With r²SCAN+rVV10, we obtain for PtTe₂ in No. 166 a total magnetic moment per atom of 0.00 μB per atom.
Calculations on MgTiSb₂F₁₂ in No. 143 with r²SCAN+rVV10 yield a G-modulus of 12 GPa and a Young modulus of 32 GPa.